Simulation summary

r2SCAN gives Ba3Ca2Ge2N6 (C2/c, #15) a C44 of 30.5 GPa, a C55 of 26.1 GPa, a C66 of 36.6 GPa, a C15 of 3.3 GPa, a C25 of -8.8 GPa and a C35 of 3.6 GPa.
r2SCAN predicts that La4Pt3Au (Pmm2, #25) has a C44 of 31.4 GPa, a C55 of 12.7 GPa and a C66 of 27.6 GPa.
r2SCAN predicts that LaSc2Zn (P4/mmm, #123) has a C11 of 93.2 GPa, a C12 of 22.9 GPa, a C13 of 34.4 GPa, a C33 of 81.4 GPa, a C44 of 46.5 GPa and a C66 of 42.7 GPa.
r2SCAN gives La6RuZn5 (Immm) a C11 of 89.1 GPa, a C12 of 40.7 GPa, a C13 of 32.5 GPa, a C22 of 77.6 GPa, a C23 of 43.0 GPa and a C33 of 93.0 GPa.
r²SCAN+rVV10 gives Cu2HgSnTeSe3 (Cm, #8) a C11 of 94.9 GPa, a C12 of 34.1 GPa, a C13 of 51.8 GPa, a C22 of 92.1 GPa, a C23 of 52.2 GPa and a C33 of 76.4 GPa.
r2SCAN predicts that Sc4Sb2AsP (P2/m) has a C44 of 65.1 GPa, a C55 of 64.5 GPa, a C66 of 48.0 GPa, a C15 of -16.5 GPa, a C25 of 16.6 GPa and a C35 of 0.2 GPa.
r2SCAN gives BaF4 (P21/m) a C44 of 12.8 GPa, a C55 of 47.7 GPa, a C66 of 25.6 GPa, a C15 of 37.3 GPa, a C25 of -8.7 GPa and a C35 of 9.3 GPa.
r²SCAN+rVV10 gives C12H13CdNO6S2 (P21, #4) a C44 of 7.4 GPa, a C55 of 5.2 GPa, a C66 of 2.8 GPa, a C15 of 0.5 GPa, a C25 of 0.4 GPa and a C35 of 0.3 GPa.
r2SCAN gives Sr3Cu4Zn2 (C2/m) a C44 of 25.2 GPa, a C55 of 10.8 GPa, a C66 of 14.8 GPa, a C15 of -7.9 GPa, a C25 of 5.5 GPa and a C35 of -4.2 GPa.
r2SCAN predicts that ZrFeGa5 (P4/mmm, #123) has a C11 of 203 GPa, a C12 of 40.9 GPa, a C13 of 70.6 GPa, a C33 of 183 GPa, a C44 of 59.2 GPa and a C66 of 53.2 GPa.
r²SCAN+U predicts that ZnVO(SeO3)2 (P21/c, #14) has a C46 of 7.1 GPa.
r2SCAN predicts that Pd2GaAl8 (C2/m, #12) has a C11 of 201 GPa, a C12 of 69.6 GPa, a C13 of 67.6 GPa, a C22 of 136 GPa, a C23 of 68.8 GPa and a C33 of 217 GPa.